Simulation summary

* cubic indium(III) oxide, Ge replacing In adjacent to N replacing O, charge +1, spin 1/2, on the In site with 6 O at a mean 2.18 Å, about C1 symmetry, nucleus: In with 5 O at 2.13 to 2.32 Å and 1 N at 2.25 Å, 2.25 Å from the atom with the most spin: HSE06 hybrid DFT (remark: this charge is never the stable one; the isotropic part lacks core polarization) isotropic part of the ¹¹⁵In hyperfine interaction -148 MHz, axial hyperfine parameter b for indium-115 (with A∥ = a + 2b) -3.42 MHz